Calculated properties

HSE06 predicts that an adatom of H on free-standing monolayer SnO (remark: such sites, shapes and spins missed their lab check) has a Bader charge of the H atom (charge 0) of 0.56 e, a net spin moment (charge -1) of 0.0 μB, a distance from the H atom to its nearest neighbour, Sn (charge -1) of 1.84 Å, a height of the H atom above the sheet's outer atomic plane (charge -1) of 1.11 Å, a Bader charge of the H atom (charge -1) of -0.49 e and a net spin moment (charge -2) of 1 μB.